## Zr2Cu (space group C2/m), (100) surface
r²SCAN results
work function: 3.86 eV

## Ta3Sr2NaO9 (11-20) (space group P-3m1, no. 164)
r²SCAN results
work function: 3.12 eV

## Ti4Rh3 (space group R-3), (3-2-12) surface
r²SCAN results
work function: 4.27 eV

## InCd6Li12 (02-21) (space group R-3, no. 148)
r²SCAN results
work function: 3.06 eV

## Cr2Ta2C3 (0001) (space group R-3m, no. 166)
r²SCAN results
work function: 4.08 eV

## SnTe2 (tin ditelluride) (space group I4/mcm, no. 140), (201)-oriented surface
r²SCAN+rVV10 results
work function: 4.92 eV

## Sn4SbTe3 (100) (space group I4/mmm, no. 139)
r²SCAN+rVV10 results
work function: 4.42 eV

## TiTa5C6 (space group C2/m), (131) surface
r²SCAN results
work function: 3.54 eV

## W2Ta5 (11-20) (space group R-3m, no. 166)
r²SCAN+rVV10 results
work function: 4.97 eV

## Mo3W2Ta4 (109) (space group I4/mmm, no. 139)
r²SCAN results
work function: 4.73 eV

## HfZr3 (space group P63/mmc), (30-31) surface
r²SCAN results
work function: 3.76 eV

## Ta2AuAl3 (space group P63/mmc), (11-20) surface
r²SCAN results
work function: 4.53 eV

## InPt5Si (112) (space group P4/mmm, no. 123)
r²SCAN results
work function: 5.14 eV

## Co2Mn3 (01-18) (space group R-3m, no. 166)
r²SCAN results
work function: 4.25 eV

## Ta4MoC4 (space group I4/m), (310) surface
r²SCAN results
work function: 3.69 eV

## HfTa2C2 (space group Immm), (103) surface
r²SCAN results
work function: 3.88 eV